Simulation summary

- cubic ordered AlSb0.25As0.75 (#215): r²SCAN+rVV10 enthalpy of formation -0.48 eV per atom
- tetragonal Ca2NiN2 (calcium nickel nitride) (#139): r2SCAN enthalpy of formation -0.85 eV per atom
- Cd0.109Zn0.891S (#216), random solid solution: r2SCAN enthalpy of formation -0.96 eV per atom
- YNb0.9Ta0.1O4 (C2/c), random alloy: r2SCAN enthalpy of formation -3.47 eV per atom